First-principles data

When orthorhombic In2SeBrCl3 (space group No. 42) is calculated with PBEsol (remark: doubtful), the mean high-frequency relative permittivity is 5.243 and the static refractive index n(0) averaged over directions is 2.290.
We ran r2SCAN-L on trigonal PtAgRbF6 (space group No. 149) and found that its atomic volume is 19.0 Å^3/atom.
We ran PBEsol on Si3As4 (space group P-43m) (remark: without LO-TO splitting) and found that its highest Γ-point phonon frequency is 421 1/cm.
When BaCaZnIn (space group F-43m) is calculated with r2SCAN, the unit cell dimension a is 7.985 Å, the mass density is 4.665 g/cm³ and the average nearest-neighbor distance is 3.458 Å.
We ran PET-OMAD-S (machine-learned potential) on triclinic Cu2SiSeS3 (space group No. 1) and found that its polycrystalline shear modulus in the Voigt-Reuss-Hill approximation is 15.28 GPa, its polycrystalline Young's modulus (Hill) is 41.24 GPa, its Hill-averaged Poisson ratio is 0.350, its longitudinal sound speed in the polycrystalline material is 3.967 km/s, its transverse wave speed cT in a polycrystalline solid is 1.906 km/s and its Debye temperature from elastic constants is 240.6 K.
We ran PET-OMAD-S (machine-learned potential) on tetragonal YMgCa2 (space group No. 99) and found that its C44 is 21.38 GPa, its Hill-averaged Poisson ratio is 0.283, its longitudinal sound speed in the polycrystalline material is 4.112 km/s, its transverse wave speed cT in a polycrystalline solid is 2.260 km/s and its Debye temperature from elastic constants is 233.8 K.
When hexagonal Mn3Ge (uniaxial ε_[0001] = -2.25%, ε⊥ = 0) is calculated with HSE06, the minimum optical phonon frequency ω_min at the Γ point (imaginary modes negative) is 94.10 1/cm.
We ran LAK on Zr2PdZn3In2 (space group P-4m2) (remark: doubtful: it includes the strain energy of another functional's geometry) and found that its ΔEf is -0.21 eV/atom.